Q: What does r2SCAN give for Zn3Ir/a-SiO2 (remark: a learned potential made the glass)?
A: The metal gate effective work function is 3.781 eV, the separated-electrode WF is 4.030 eV and the unrelaxed work of separation is 0.187 J/m2.

Task: estimate the r2SCAN result for crystalline Ta3WN4/a-Al2O3 (remark: a learned potential made the glass; this method failed its lab check).
Answer: metal gate effective work function 4.620 eV

Q: What does r2SCAN give for crystalline NbN on amorphous HfO2 (remark: a learned potential made the glass; this method failed its lab check)?
A: The metal gate effective work function is 3.631 eV.

Task: estimate the r2SCAN result for crystalline MoWN2/a-HfSiO4, interfacial oxygen 7 nm⁻² (remark: a learned potential made the glass; this method failed its lab check).
Answer: metal gate effective work function 4.826 eV

Q: What does r2SCAN give for Ir3Pb/a-ZrO2 (remark: a learned potential made the glass; this method failed a lab check: effective work function on HfO₂)?
A: The metal gate effective work function is 4.418 eV.

Q: What does r2SCAN give for crystalline HfYN2/a-HfSiO4 (remark: a learned potential made the glass; this method failed its lab check)?
A: The metal gate effective work function is 3.667 eV.

Task: estimate the r2SCAN result for crystalline CuV/a-Al2O3, interfacial oxygen 7 nm⁻² (remark: a learned potential made the glass; this method failed its lab check).
Answer: metal gate effective work function 4.356 eV

Q: What does r2SCAN give for largely disordered Ni3Zr/a-HfO2, interfacial oxygen 2 nm⁻² (remark: a learned potential made the glass; this method failed its lab check)?
A: The metal gate effective work function is 4.092 eV.

Task: estimate the r2SCAN result for crystalline Os3Tc/a-Al2O3, interfacial oxygen 4.5 nm⁻² (remark: a learned potential made the glass; this method failed its lab check).
Answer: metal gate effective work function 5.249 eV

Task: estimate the r2SCAN result for crystalline CuNi/a-HfO2, interfacial oxygen 7 nm⁻² (remark: a learned potential made the glass; this method failed its lab check).
Answer: metal gate effective work function 6.230 eV

Q: What does r2SCAN give for Pd3Y on amorphous SiO2 (remark: a learned potential made the glass)?
A: The metal gate effective work function is 4.104 eV, the separated-electrode WF is 3.530 eV and the unrelaxed work of separation is 1.334 J/m2.

Task: estimate the r2SCAN result for crystalline HfTiC2/a-HfO2, interfacial oxygen 7 nm⁻² (remark: a learned potential made the glass; this method failed its lab check).
Answer: metal gate effective work function 3.723 eV